DFT results

formula, symmetry, case, method, remark, result
Be1 Cd3 S2 Te2, R3m, -, AK13, -, calculated bandgap 1.54 eV
Co1 Zn1 Zr1, Cmcm, -, MACE-MPA-0 (machine-learned potential), -, Voigt–Reuss–Hill shear modulus 58.62 GPa; Hill-averaged Young's modulus 154.4 GPa; Poisson's ratio (Voigt–Reuss–Hill average) 0.317; longitudinal wave velocity of the polycrystalline aggregate 5.330 km/s; polycrystalline shear wave velocity 2.757 km/s; Debye temperature derived from elastic moduli 368.8 K
Ag1 Al6 Sr1, P4/mmm, -, PBEsol+D3(BJ), doubtful: it includes the strain energy of another functional's geometry, formation energy -0.13 eV/atom
BaPtAl2, R-3m, -, r²SCAN-L, -, formation energy -0.77 eV/atom
Mn1 Ta2 Ti3, R-3m, -, HSE06 hybrid DFT, "doubtful: the k-mesh, or the interpolation on it, may be too coarse", mean density of states in a window of roughly ±0.2 eV centred on EF 0.646 states/eV per atom
Ba2 Ga1 Hg3, Pmm2, -, HSE06 hybrid DFT, without LO-TO splitting, highest phonon wavenumber at q = 0 (without LO–TO splitting) 134 cm⁻¹
Au3 Br1 Se3 Te1, R3m, -, PET-OMat-S (machine-learned potential), -, cell volume per atom 30.4 Å^3/atom
Mg2 Pb2 S5 Sn1, R3m, -, DFT (PBEsol), -, lattice parameter along the a axis 3.939 Å; lattice constant c 49.23 Å; crystallographic density Dx 5.588 g/cm³; mean NN distance 2.749 Å
RuSF, P3m1, -, DFT-LDA, -, lowest ω_opt(Γ) (< 0 if imaginary) 210.8 cm⁻¹
Al1 Ta4 W5, P4/mmm, "biaxial ε∥ = -1%, (001) plane", SevenNet-0 (machine-learned potential), without LO-TO splitting, highest phonon wavenumber at q = 0 (without LO–TO splitting) 315 cm⁻¹
VPd2Al, Fm-3m, on the lattice of VNi2Al, LDA (VWN), -, mean density of states in a window of roughly ±0.2 eV centred on EF 1.011 states/eV per atom; average electron speed at the Fermi level 2.756 10⁵ m/s; maximum spin magnetic moment on a single atom 0.000 Bohr magnetons
Cu2InGaS4, I-4, +1.8% shear strain between [001] and [110], WC, -, strain energy Es 0.817 meV/atom; shear stress σs 0.737 GPa
Au1 Hf4 Zn1, Cmmm, -, MACE-MPA-0 (machine-learned potential), -, formation energy -0.30 eV/atom
Au1 Nb3, Pm-3n, -, HISS, -, mean density of states in a window of roughly ±0.2 eV centred on EF 1.132 states/eV per atom
C1 Hf3 N3 Ta1, Pmm2, -, DFT (PBEsol), -, cell volume per atom 11.3 Å^3/atom
Al2 N3 Sc1, P-6m2, +0.75% uniaxial strain parallel to [1-100], r2SCAN meta-GGA, -, cell volume per atom 11.1 Å^3/atom